transition state of the gas-phase reaction CoCp2 + Si(OH)3(Si(OH)3) → Co(Si(OH)3)Cp + Si(OH)3(cyclo[CHCHCHCHCH]), doublet path, step 1 of 2; second reactant: a molecular model of an oxygen vacancy, which is an Si-Si bond; surface modeled: silica by ωB97X-D3(BJ) (remark: another of the model's groups binds in the highest saddle, which may lie too low) → d(Si–C) for the bond formed by the reaction 3.16 Å, Mayer bond order of the new Si–C bond made by the reaction 0.03
vapor-phase ligand metathesis of Si(CH3)2(OCH3)2 with Al(CH3)3 giving Si(CH3)3(OCH3) and Al(CH3O)(CH3)2 by ωB97X-D3(BJ) → Si–C internuclear separation for the new bond in the first-listed product 1.86 Å, Mayer bond index for the Si-C bond formed in the first product 1.15, Hirshfeld charge of Si in the first product 0.43 e, r_Al–O (new bond in product 2) 1.70 Å, Mayer bond order (MBO) of the newly formed Al–O bond in the second product 1.14, Al Hirshfeld charge (product 2) 0.62 e
second transition state in the aqueous cleavage of the Si-C bond of SiF3-CH=CH2 (a cluster model of a low-k film, as made or after a plasma) by water, 3 further explicit waters, in pure water, associative path; at this point: H transfer by B3LYP-D4/C-PCM → Si–C(leaving group) distance 1.865 Å, magnitude of the imaginary wavenumber 238 cm^-1
gas-phase reaction Ru(dmbd)(CO)2 + Si(CH3)(OSiH3)3 → Ru(Si(OSiH3)3)(dmbd)(CH3)(CO)2, second reactant: a molecular model of a methyl; surface modeled: a low-k organosilicate; dmbd: 2,3-dimethylbutadiene by ωB97X-D3(BJ) → silicon–carbon distance across the broken bond in the product 2.78 Å, residual Si···C Mayer bond order in the product after cleavage of that bond 0.08, new Ru–Si bond length in the product 2.33 Å, BO_Mayer(Ru–Si) of the new bond in the product 0.84, new Ru–C bond length in the product 2.22 Å, BO_Mayer(Ru–C) of the new bond in the product 0.84